First-principles data

Compound, Space group, System, Method, Result, experimental value
gamma-Li3PS4, -, -, r2SCAN, G-modulus 15 GPa; Young's modulus of elasticity 38 GPa, "Li3PS4 (amorphous): Young's modulus = 17 GPa (75Li2S-25P2S5 glass, approximate, compression stress-strain curve)"
Na3MoO3F3, R3, -, PBE, computed direct gap E_g^dir 4.10 eV, -
K3Fe2O8, R-3m, "double counting: following, kelvin: 600", "PBEsol+DMFT at 600 K, paramagnetic", "gap in the paramagnetic DMFT spectral function 0.0 eV; m*/m_band (DMFT) 2.1; coefficient of the T-linear electronic heat capacity per formula unit in DMFT 89.7 mJ/(mol K²); maximum persistent local moment μ_loc (one Cartesian component, paramagnetic DMFT) 1.1 μB; largest equal-time local moment ⟨m_z²⟩^(1/2) from dynamical mean-field theory (DMFT) 1.98 μB", -
MgMnVTe3, P-6c2, -, r2SCAN, largest site-resolved magnetic moment 4.43 μB; magnetisation μ_0M 0.00 T; energy gain of the FM state over the most stable alternative spin configuration -91 meV per magnetic atom, -
KPbNbTcO6, Ima2, -, r2SCAN+rVV10, volume 14.5 Å³/atom, -
K2NiF4-type Rb2MgF4, I4/mmm, -, PBE, net spin moment 0.00 μB per atom, -
Mn2Cr3S6, C2/m, -, r2SCAN, formation energy from the elements -1.01 eV per atom, -
Ni6BeSi2, P-62m, -, PBE, G-modulus 73 GPa; Young's modulus of elasticity 194 GPa, -
Tl2OF2, Pnma, -, r2SCAN, formation energy from the elements -1.54 eV per atom, -
TlCrCl3, C222_1, -, r2SCAN+U, net spin moment 0.00 μB per atom, -
CrVF5, C2/c, -, r2SCAN+U, net spin moment 0.00 μB per atom, saturation moment per atom = 0.123 μB
yavapaiite-type BaGe(PO4)2, C2/m, -, HSE06, net spin moment 0.00 μB per atom, -